Simulation summary

| Formula | Symmetry | System | Functional | Remark | Result |
|---|---|---|---|---|---|
| AgCu2Sn | - | (100) film, about 9 Å thick (on the ordered crystal's own axes), with Al for the outermost Sn | DFT-r2SCAN | - | density of states N(E) averaged over approximately EF ± 0.2 eV 0.354 states/eV per atom |
| AlCu | - | (10-10) film, around 7 Å thick, {211} surface in the parent cubic setting, substitutional Ag on the outermost Cu sites | DFT-PBEsol | - | density of states N(E) averaged over approximately EF ± 0.2 eV 0.302 states/eV per atom |
| orthorhombic platinum silicide (100) surface | Pnma | slab thickness = 8.4 Å | DFT-PBEsol | - | density of states N(E) averaged over approximately EF ± 0.2 eV 0.354 states/eV per atom |
| trigonal GaBSb2 (11-20) surface | P3m1 | slab thickness = 6.0 Å | PBE+D3 | doubtful | density of states N(E) averaged over approximately EF ± 0.2 eV 0.204 states/eV per atom |
| Mo2Re | Fmmm | (001) surface, 19.9 Å film | DFT (LDA) | - | density of states N(E) averaged over approximately EF ± 0.2 eV 1.012 states/eV per atom |
| monoclinic NbMoSe4 | Cm | sheet, 2-layer-thick film | PBE+D3(BJ) | - | density of states N(E) averaged over approximately EF ± 0.2 eV 0.637 states/eV per atom |
| B2 AlPt (110) surface | Pm-3m | slab thickness = 13.0 Å | DFT-PBEsol | - | density of states N(E) averaged over approximately EF ± 0.2 eV 0.347 states/eV per atom |
| tetragonal CaMn2Pb2 | I4/mmm | - | DFT-PBE | not the ground state | density of states N(E) averaged over approximately EF ± 0.2 eV 0.777 states/eV per atom; spin polarisation of the electronic states near the Fermi level -37.52 %; max. atomic spin moment ms 3.746 μ_B |
| Hf3Sb | P63/mmc | - | DFT-PBE | - | density of states N(E) averaged over approximately EF ± 0.2 eV 1.200 states/eV per atom |
| hexagonal CoCu | P-6m2 | - | RPBE | - | density of states N(E) averaged over approximately EF ± 0.2 eV 0.949 states/eV per atom; average vF 3.381 10⁵ m/s; spin polarisation of the electronic states near the Fermi level -65.59 %; max. atomic spin moment ms 1.601 μ_B |
| SbP | Aem2 | - | DFT (LDA) | doubtful | density of states N(E) averaged over approximately EF ± 0.2 eV 0.105 states/eV per atom |
| rock-salt indium monoselenide (110) surface | - | slab thickness = 8.4 Å | DFT-r2SCAN | - | density of states N(E) averaged over approximately EF ± 0.2 eV 0.177 states/eV per atom |
| orthorhombic Fe2CoNi (100) surface | Pmma | slab thickness = 5.3 Å | DFT-PBEsol | - | density of states N(E) averaged over approximately EF ± 0.2 eV 1.182 states/eV per atom; spin polarisation of the electronic states near the Fermi level -65.18 %; max. atomic spin moment ms 2.892 μ_B |
| hexagonal SrAlSi (11-20) surface | P-6m2 | slab thickness = 8.5 Å | WC | - | density of states N(E) averaged over approximately EF ± 0.2 eV 0.477 states/eV per atom |
| monoclinic NbSSe | Pm | sheet, 2-layer-thick film | PBE+D3(BJ) | - | density of states N(E) averaged over approximately EF ± 0.2 eV 0.777 states/eV per atom |
| VAsBr | P3m1 | - | DFT (LDA) | - | density of states N(E) averaged over approximately EF ± 0.2 eV 1.021 states/eV per atom; average vF 2.289 10⁵ m/s; max. atomic spin moment ms 0.000 μ_B; spin polarisation of the electronic states near the Fermi level 17.57 % |
| cubic LiRuGa2 (110) surface | Fm-3m | slab thickness = 4.3 Å | DFT-PBE | - | density of states N(E) averaged over approximately EF ± 0.2 eV 0.579 states/eV per atom |
| B11 TiAg (100) surface | - | slab thickness = 5.7 Å | DFT-PBEsol | doubtful | density of states N(E) averaged over approximately EF ± 0.2 eV 1.109 states/eV per atom |
| HfTi2N3 | I4/mmm | (110) surface, 4.3 Å film | WC | - | density of states N(E) averaged over approximately EF ± 0.2 eV 0.385 states/eV per atom |
| antimony | - | (10-11) film, thickness ~11 Å, Bi replacing the outermost Sb atoms | RPBE | doubtful: a label or description may not fit the structure that was computed | density of states N(E) averaged over approximately EF ± 0.2 eV 0.105 states/eV per atom |
| monoclinic HfZrSe2Te2 | P2/m | sheet, 4-layer-thick film | DFT-PBE | - | density of states N(E) averaged over approximately EF ± 0.2 eV 0.196 states/eV per atom |
| WGeSi | - | (010) film, ~8 Å thick ({001} of the parent tetragonal lattice) | DFT-PBE | - | density of states N(E) averaged over approximately EF ± 0.2 eV 0.626 states/eV per atom |
| MoAlB MAB phase (001) surface | Cmcm | slab thickness = 7.7 Å | MS2 | - | density of states N(E) averaged over approximately EF ± 0.2 eV 0.471 states/eV per atom |
| orthorhombic vanadium(III) oxychloride | Pmmn | sheet, 2-layer-thick film | DFT (LDA) | - | density of states N(E) averaged over approximately EF ± 0.2 eV 0.869 states/eV per atom; spin polarisation of the electronic states near the Fermi level 98.85 %; max. atomic spin moment ms 1.855 μ_B |